First-principles data

r2SCAN+D3(BJ)-ATM gives a (11-20)-oriented surface of Ga3Al2P4As (R3m, rhombohedral) (3.9-Å-thick slab) (remark: doubtful: it includes the strain energy of another functional's geometry) a surface energy of 0.8 J/m². DFT-PBEsol predicts that a (11-20)-oriented surface of Al2PAs (R3m, rhombohedral) (13.8-Å-thick slab) has an electron affinity of 4.7 eV.